DFT results

[collision theory for hard spheres 5 Å across] vapor-phase ligand metathesis of MoO₂F₂ with Al(C₂H₅)₃ giving MoO₂(C₂H₅)F and Al(C₂H₅)₂F (remark: not checked against measurements; no saddle was found, and the real rate may be far lower): log10 of the upper-bound bimolecular rate constant in cm³/(molecule·s) at 100 °C (high-pressure limit) = -9.6, log10 of the upper-bound bimolecular rate constant in cm³/(molecule·s) at 200 °C (high-pressure limit) = -9.5, log10 of the upper-bound bimolecular rate constant in cm³/(molecule·s) at 300 °C (high-pressure limit) = -9.5, log10 of the upper-bound bimolecular rate constant in cm³/(molecule·s) at 400 °C (high-pressure limit) = -9.4
[collision-limit rate theory on PW6B95-D3(BJ)//ωB97X-D3(BJ)] vapor-phase ligand metathesis of TiBr₄ with AlH₃ giving TiHBr₃ and AlH₂Br (remark: not checked against measurements; no saddle was found, and the real rate may be far lower): log10 of the upper-bound bimolecular rate constant in cm³/(molecule·s) at 100 °C (high-pressure limit) = -10.1, log10 of the upper-bound bimolecular rate constant in cm³/(molecule·s) at 200 °C (high-pressure limit) = -9.7, log10 of the upper-bound bimolecular rate constant in cm³/(molecule·s) at 300 °C (high-pressure limit) = -9.5, log10 of the upper-bound bimolecular rate constant in cm³/(molecule·s) at 400 °C (high-pressure limit) = -9.4
[collision-limit rate theory on PW6B95-D3(BJ)//ωB97X-D3(BJ)] reaction of ScCl₃ with HI to form ScCl₂I and HCl in the gas phase (remark: the same calculation in ωB97M-V missed its lab check on rates; no saddle was found, and the real rate may be far lower): log10 of the upper-bound bimolecular rate constant in cm³/(molecule·s) at 100 °C (high-pressure limit) = -10.6, log10 of the upper-bound bimolecular rate constant in cm³/(molecule·s) at 200 °C (high-pressure limit) = -10.3, log10 of the upper-bound bimolecular rate constant in cm³/(molecule·s) at 300 °C (high-pressure limit) = -10.1, log10 of the upper-bound bimolecular rate constant in cm³/(molecule·s) at 400 °C (high-pressure limit) = -10.0
[collision-limit rate theory on PW6B95-D3(BJ)//ωB97X-D3(BJ)] vapor-phase ligand metathesis of HfCl₄ with AlH(CH₃)₂ giving HfHCl₃ and Al(CH₃)₂Cl (remark: not checked against measurements; no saddle was found, and the real rate may be far lower): log10 of the upper-bound bimolecular rate constant in cm³/(molecule·s) at 100 °C (high-pressure limit) = -12.7, log10 of the upper-bound bimolecular rate constant in cm³/(molecule·s) at 200 °C (high-pressure limit) = -11.8, log10 of the upper-bound bimolecular rate constant in cm³/(molecule·s) at 300 °C (high-pressure limit) = -11.2, log10 of the upper-bound bimolecular rate constant in cm³/(molecule·s) at 400 °C (high-pressure limit) = -10.8
[collision-limit rate theory on ωB97M-V//ωB97X-D3(BJ)] vapor-phase ligand metathesis of TiF₄ with Al(CH₃)₂Cl giving TiClF₃ and Al(CH₃)₂F (remark: not checked against measurements; no saddle was found, and the real rate may be far lower): log10 of the upper-bound bimolecular rate constant in cm³/(molecule·s) at 100 °C (high-pressure limit) = -9.9, log10 of the upper-bound bimolecular rate constant in cm³/(molecule·s) at 200 °C (high-pressure limit) = -9.8, log10 of the upper-bound bimolecular rate constant in cm³/(molecule·s) at 300 °C (high-pressure limit) = -9.7, log10 of the upper-bound bimolecular rate constant in cm³/(molecule·s) at 400 °C (high-pressure limit) = -9.6
[collision-limit rate theory on ωB97M-V//ωB97X-D3(BJ)] reaction of ScCl₃ with H₂O₂ to form Sc(OOH)Cl₂ and HCl in the gas phase (remark: this method missed its lab check on rates; no saddle was found, and the real rate may be far lower): log10 of the upper-bound bimolecular rate constant in cm³/(molecule·s) at 100 °C (high-pressure limit) = -9.4, log10 of the upper-bound bimolecular rate constant in cm³/(molecule·s) at 200 °C (high-pressure limit) = -9.3, log10 of the upper-bound bimolecular rate constant in cm³/(molecule·s) at 300 °C (high-pressure limit) = -9.3, log10 of the upper-bound bimolecular rate constant in cm³/(molecule·s) at 400 °C (high-pressure limit) = -9.3
[collision-limit rate theory on r2SCAN-D4//ωB97X-D3(BJ)] reaction of ZnCl₂ with H₂O₂ to form Zn(OOH)Cl and HCl in the gas phase (remark: the same calculation in ωB97M-V missed its lab check on rates; no saddle was found, and the real rate may be far lower): log10 of the upper-bound bimolecular rate constant in cm³/(molecule·s) at 100 °C (high-pressure limit) = -20.5, log10 of the upper-bound bimolecular rate constant in cm³/(molecule·s) at 200 °C (high-pressure limit) = -17.9, log10 of the upper-bound bimolecular rate constant in cm³/(molecule·s) at 300 °C (high-pressure limit) = -16.3, log10 of the upper-bound bimolecular rate constant in cm³/(molecule·s) at 400 °C (high-pressure limit) = -15.1
[collision theory for hard spheres 5 Å across] reaction of RhCl(PF₃)₂ with HI to form RhI(PF₃)₂ and HCl in the gas phase (remark: not checked against measurements; no saddle was found, and the real rate may be far lower): log10 of the upper-bound bimolecular rate constant in cm³/(molecule·s) at 100 °C (high-pressure limit) = -9.6, log10 of the upper-bound bimolecular rate constant in cm³/(molecule·s) at 200 °C (high-pressure limit) = -9.6, log10 of the upper-bound bimolecular rate constant in cm³/(molecule·s) at 300 °C (high-pressure limit) = -9.5, log10 of the upper-bound bimolecular rate constant in cm³/(molecule·s) at 400 °C (high-pressure limit) = -9.5
[collision-limit rate theory on r2SCAN-D4//ωB97X-D3(BJ)] gas-phase ligand exchange TiCpCl3 + BH3 → TiHCpCl2 + BH2Cl (remark: not checked against measurements; no saddle was found, and the real rate may be far lower): log10 of the upper-bound bimolecular rate constant in cm³/(molecule·s) at 100 °C (high-pressure limit) = -17.6, log10 of the upper-bound bimolecular rate constant in cm³/(molecule·s) at 200 °C (high-pressure limit) = -15.8, log10 of the upper-bound bimolecular rate constant in cm³/(molecule·s) at 300 °C (high-pressure limit) = -14.6, log10 of the upper-bound bimolecular rate constant in cm³/(molecule·s) at 400 °C (high-pressure limit) = -13.8
[collision theory for hard spheres 5 Å across] vapor-phase ligand metathesis of RhCl(PF₃)₂ with AlH₃ giving RhH(PF₃)₂ and AlH₂Cl (remark: not checked against measurements; no saddle was found, and the real rate may be far lower; the pair may be trapped as a complex): log10 of the upper-bound bimolecular rate constant in cm³/(molecule·s) at 100 °C (high-pressure limit) = -9.4, log10 of the upper-bound bimolecular rate constant in cm³/(molecule·s) at 200 °C (high-pressure limit) = -9.3, log10 of the upper-bound bimolecular rate constant in cm³/(molecule·s) at 300 °C (high-pressure limit) = -9.3, log10 of the upper-bound bimolecular rate constant in cm³/(molecule·s) at 400 °C (high-pressure limit) = -9.2
[collision-limit rate theory on PBE0-D3(BJ)//ωB97X-D3(BJ)] the gas-phase oxidative addition Ni(CO)3 + SiH2Cl2 → NiH(SiHCl2)(CO)3 (remark: the same calculation in ωB97M-V missed its lab check on rates; no saddle was found, and the real rate may be far lower; may be far slower at low pressure; the bond is only partly broken in the product): log10 of the upper-bound bimolecular rate constant in cm³/(molecule·s) at 100 °C (high-pressure limit) = -10.7, log10 of the upper-bound bimolecular rate constant in cm³/(molecule·s) at 200 °C (high-pressure limit) = -11.4, log10 of the upper-bound bimolecular rate constant in cm³/(molecule·s) at 300 °C (high-pressure limit) = -11.8, log10 of the upper-bound bimolecular rate constant in cm³/(molecule·s) at 400 °C (high-pressure limit) = -12.1
[collision-limit rate theory on ωB97M-V//ωB97X-D3(BJ)] vapor-phase ligand metathesis of WO₂Cl₂ with BH₃ giving WH(O)₂Cl and BH₂Cl (remark: not checked against measurements; no saddle was found, and the real rate may be far lower): log10 of the upper-bound bimolecular rate constant in cm³/(molecule·s) at 100 °C (high-pressure limit) = -11.5, log10 of the upper-bound bimolecular rate constant in cm³/(molecule·s) at 200 °C (high-pressure limit) = -10.8, log10 of the upper-bound bimolecular rate constant in cm³/(molecule·s) at 300 °C (high-pressure limit) = -10.3, log10 of the upper-bound bimolecular rate constant in cm³/(molecule·s) at 400 °C (high-pressure limit) = -10.0
[collision-limit rate theory on CCSD(T)//ωB97X-D3(BJ)] vapor-phase ligand metathesis of ScCl₃ with Al(CH₃)₃ giving Sc(CH₃)Cl₂ and Al(CH₃)₂Cl (remark: not checked against measurements; no saddle was found, and the real rate may be far lower; the pair may be trapped as a complex): log10 of the upper-bound bimolecular rate constant in cm³/(molecule·s) at 100 °C (high-pressure limit) = -14.5, log10 of the upper-bound bimolecular rate constant in cm³/(molecule·s) at 200 °C (high-pressure limit) = -13.1, log10 of the upper-bound bimolecular rate constant in cm³/(molecule·s) at 300 °C (high-pressure limit) = -12.2, log10 of the upper-bound bimolecular rate constant in cm³/(molecule·s) at 400 °C (high-pressure limit) = -11.5
[collision theory for hard spheres 5 Å across] the gas-phase oxidative addition IrCp + SiH2Cl2 → IrH(SiHCl2)Cp (remark: not checked against measurements; no saddle was found, and the real rate may be far lower; needs a change of spin, so may be far slower; may be far slower at low pressure): singlet-channel upper bound on log₁₀[k_∞(100 °C)/(cm³ molecule⁻¹ s⁻¹)] = -9.6, singlet-channel upper bound on log₁₀[k_∞(200 °C)/(cm³ molecule⁻¹ s⁻¹)] = -9.5, singlet-channel upper bound on log₁₀[k_∞(300 °C)/(cm³ molecule⁻¹ s⁻¹)] = -9.5, singlet-channel upper bound on log₁₀[k_∞(400 °C)/(cm³ molecule⁻¹ s⁻¹)] = -9.5
[collision-limit rate theory on r2SCAN-D4//ωB97X-D3(BJ)] protolysis reaction AlF₃(g) + (CH₃)₂NNH₂(g) → Al(CH₃N(CH₃)NH)F₂(g) + HF(g) (remark: the same calculation in ωB97M-V missed its lab check on rates; no saddle was found, and the real rate may be far lower; the pair may be trapped as a complex): log10 of the upper-bound bimolecular rate constant in cm³/(molecule·s) at 100 °C (high-pressure limit) = -17.9, log10 of the upper-bound bimolecular rate constant in cm³/(molecule·s) at 200 °C (high-pressure limit) = -16.3, log10 of the upper-bound bimolecular rate constant in cm³/(molecule·s) at 300 °C (high-pressure limit) = -15.1, log10 of the upper-bound bimolecular rate constant in cm³/(molecule·s) at 400 °C (high-pressure limit) = -14.3
[collision-limit rate theory on PW6B95-D3(BJ)//ωB97X-D3(BJ)] reaction of CuI with CH₃OH to form Cu(CH₃O) and HI in the gas phase (remark: the same calculation in ωB97M-V missed its lab check on rates; no saddle was found, and the real rate may be far lower): log10 of the upper-bound bimolecular rate constant in cm³/(molecule·s) at 100 °C (high-pressure limit) = -34.1, log10 of the upper-bound bimolecular rate constant in cm³/(molecule·s) at 200 °C (high-pressure limit) = -28.9, log10 of the upper-bound bimolecular rate constant in cm³/(molecule·s) at 300 °C (high-pressure limit) = -25.4, log10 of the upper-bound bimolecular rate constant in cm³/(molecule·s) at 400 °C (high-pressure limit) = -23.0
[collision-limit rate theory on PBE0-D3(BJ)//ωB97X-D3(BJ)] the gas-phase oxidative addition RhH(CO)3 + SiH2Cl2 → RhH2(SiHCl2)(CO)3 (remark: the same calculation in ωB97M-V missed its lab check on rates; no saddle was found, and the real rate may be far lower; may be far slower at low pressure): log10 of the upper-bound bimolecular rate constant in cm³/(molecule·s) at 100 °C (high-pressure limit) = -9.6, log10 of the upper-bound bimolecular rate constant in cm³/(molecule·s) at 200 °C (high-pressure limit) = -9.5, log10 of the upper-bound bimolecular rate constant in cm³/(molecule·s) at 300 °C (high-pressure limit) = -9.5, log10 of the upper-bound bimolecular rate constant in cm³/(molecule·s) at 400 °C (high-pressure limit) = -9.8
[collision theory for hard spheres 5 Å across] NbCl₅ + SiCl₂ → Nb(SiCl₃)Cl₄ (insertion, gas phase) (remark: not checked against measurements; no saddle was found, and the real rate may be far lower; may be far slower at low pressure): log10 of the upper-bound bimolecular rate constant in cm³/(molecule·s) at 100 °C (high-pressure limit) = -9.6, log10 of the upper-bound bimolecular rate constant in cm³/(molecule·s) at 200 °C (high-pressure limit) = -9.5, log10 of the upper-bound bimolecular rate constant in cm³/(molecule·s) at 300 °C (high-pressure limit) = -9.5, log10 of the upper-bound bimolecular rate constant in cm³/(molecule·s) at 400 °C (high-pressure limit) = -9.5
[collision theory for hard spheres 5 Å across] the gas-phase oxidative addition RhCl(PF3)2 + SiH2Cl2 → RhH(SiHCl2)Cl(PF3)2 (remark: not checked against measurements; no saddle was found, and the real rate may be far lower; may be far slower at low pressure): log10 of the upper-bound bimolecular rate constant in cm³/(molecule·s) at 100 °C (high-pressure limit) = -9.6, log10 of the upper-bound bimolecular rate constant in cm³/(molecule·s) at 200 °C (high-pressure limit) = -9.5, log10 of the upper-bound bimolecular rate constant in cm³/(molecule·s) at 300 °C (high-pressure limit) = -9.5, log10 of the upper-bound bimolecular rate constant in cm³/(molecule·s) at 400 °C (high-pressure limit) = -9.5
[collision theory for hard spheres 5 Å across] gas-phase reaction Si(CH3)2(N(CH3)2)2 + Si(O)(OSiH3)2 → Si(CH3)2(N(CH3)2)(OSi(OSiH3)2(N(CH3)2)), second reactant: a molecular model of a silanone, which is an Si=O; surface modeled: silica (remark: not checked against measurements; no saddle was found, and the real rate may be far lower): log10 of the upper-bound bimolecular rate constant in cm³/(molecule·s) at 100 °C (high-pressure limit) = -9.6, log10 of the upper-bound bimolecular rate constant in cm³/(molecule·s) at 200 °C (high-pressure limit) = -9.5, log10 of the upper-bound bimolecular rate constant in cm³/(molecule·s) at 300 °C (high-pressure limit) = -9.5, log10 of the upper-bound bimolecular rate constant in cm³/(molecule·s) at 400 °C (high-pressure limit) = -9.5
[collision theory for hard spheres 5 Å across] gas-phase reaction Si(CH3)3(N(CH3)2) + Si(O)(OSiH3)3 → Si(CH3)3(N(CH2)(CH3)) + Si(OH)(OSiH3)3, second reactant: a molecular model of a non-bridging oxygen, which is an Si-O radical; surface modeled: silica (remark: not checked against measurements; no saddle was found, and the real rate may be far lower): log10 of the upper-bound bimolecular rate constant in cm³/(molecule·s) at 100 °C (high-pressure limit) = -9.6, log10 of the upper-bound bimolecular rate constant in cm³/(molecule·s) at 200 °C (high-pressure limit) = -9.5, log10 of the upper-bound bimolecular rate constant in cm³/(molecule·s) at 300 °C (high-pressure limit) = -9.5, log10 of the upper-bound bimolecular rate constant in cm³/(molecule·s) at 400 °C (high-pressure limit) = -9.5
[collision-limit rate theory on ωB97M-V//ωB97X-D3(BJ)] gas-phase ligand exchange ZnCl2 + SiH3N(CH3)2 → Zn(N(CH3)2)Cl + SiH3Cl (remark: not checked against measurements; no saddle was found, and the real rate may be far lower): log10 of the upper-bound bimolecular rate constant in cm³/(molecule·s) at 100 °C (high-pressure limit) = -19.6, log10 of the upper-bound bimolecular rate constant in cm³/(molecule·s) at 200 °C (high-pressure limit) = -17.3, log10 of the upper-bound bimolecular rate constant in cm³/(molecule·s) at 300 °C (high-pressure limit) = -15.9, log10 of the upper-bound bimolecular rate constant in cm³/(molecule·s) at 400 °C (high-pressure limit) = -14.9
[collision-limit rate theory on r2SCAN-D4//ωB97X-D3(BJ)] the gas-phase ligand exchange Ta(CH3)3Cl2 + AlH3 → TaH(CH3)3Cl + AlH2Cl (remark: not checked against measurements; no saddle was found, and the real rate may be far lower): log10 of the upper-bound bimolecular rate constant in cm³/(molecule·s) at 100 °C (high-pressure limit) = -11.2, log10 of the upper-bound bimolecular rate constant in cm³/(molecule·s) at 200 °C (high-pressure limit) = -10.4, log10 of the upper-bound bimolecular rate constant in cm³/(molecule·s) at 300 °C (high-pressure limit) = -10.0, log10 of the upper-bound bimolecular rate constant in cm³/(molecule·s) at 400 °C (high-pressure limit) = -9.7
[collision theory for hard spheres 5 Å across] gas-phase abstraction Pt(CH3)2(cod) + Cl → Pt(CH2)(CH3)(cod) + HCl, cod: 1,5-cyclooctadiene (remark: not checked against measurements; no saddle was found, and the real rate may be far lower): log10 of the upper-bound bimolecular rate constant in cm³/(molecule·s) at 100 °C (high-pressure limit) = -9.4, log10 of the upper-bound bimolecular rate constant in cm³/(molecule·s) at 200 °C (high-pressure limit) = -9.4, log10 of the upper-bound bimolecular rate constant in cm³/(molecule·s) at 300 °C (high-pressure limit) = -9.3, log10 of the upper-bound bimolecular rate constant in cm³/(molecule·s) at 400 °C (high-pressure limit) = -9.3